intermetallic MnCuZn6 (space group P4/mmm), -1% (001) biaxial strain by hybrid DFT (HSE06) → density of states within about 0.2 eV of the Fermi energy 0.230 states/eV per atom, spin polarization near the Fermi level -14.55 %, maximum local spin moment 4.178 μ_B, mean in-plane stress σ∥ (positive = tensile) -0.613 GPa